Computed values

## reactant complex of the gas-phase protolysis Ti(NH2)CpCl2 + NH3 → Ti(NH2)2CpCl + HCl, 2S+1 = 1
ωB97X-D3(BJ) results
d(Ti–Cl) for the bond broken by the reaction: 2.37 angstrom
MBO(Ti–Cl) for the bond broken during the reaction: 0.96
d(H–N) for the bond broken by the reaction: 1.01 angstrom
MBO(H–N) for the bond broken during the reaction: 0.95
Ti–N separation for the bond created by the reaction: 2.23 angstrom
Mayer bond index of the Ti-N bond that the reaction creates: 0.50

## the gas-phase ligand exchange Ti(CH3)Cl3 + SiH3N(CH3)2 → Ti(N(CH3)2)(CH3)Cl2 + SiH3Cl
ωB97X-D3(BJ) results
length of the reacting Ti–Cl bond in the first reactant: 2.17 angstrom
Mayer bond order (MBO) of the reactive Ti–Cl bond in the first reactant: 1.15
atomic charge of Ti in the first reactant from Hirshfeld population analysis: 0.45 e
separation between the Si and N atoms of the second reactant's reacting bond: 1.72 angstrom
second-reactant Mayer bond order for the Si–N bond that undergoes reaction: 1.11
Hirshfeld partial charge on the Si atom of the second reactant: 0.34 e

## activated complex of the gas-phase reaction in which Si₂Cl₆ silylates Ti(CH₃)Cl₃ to yield Ti(SiCl₃)(CH₃)Cl₂ and SiCl₄, on the S = 0 spin surface
ωB97X-D3(BJ) results
bond-breaking Ti···Cl distance: 2.60 angstrom
Ti–Cl Mayer BO (bond being broken): 0.41
interatomic distance of the Si–Si bond undergoing cleavage: 2.86 angstrom
MBO(Si–Si) for the bond being broken: 0.34
incipient Ti–Si bond distance: 2.67 angstrom
Mayer bond order of the incipient Ti···Si bond: 0.49

## gas-phase adduct of TiCl₄ with CH₃CH₂OH preceding protonolysis to Ti(CH₃CH₂O)Cl₃ and HCl, 2S+1 = 1
ωB97X-D3(BJ) results
d(Ti–Cl) for the bond broken by the reaction: 2.22 angstrom
MBO(Ti–Cl) for the bond broken during the reaction: 1.06
d(H–O) for the bond broken by the reaction: 0.97 angstrom
MBO(H–O) for the bond broken during the reaction: 0.94
Ti–O separation for the bond created by the reaction: 2.22 angstrom
Mayer bond index of the Ti-O bond that the reaction creates: 0.31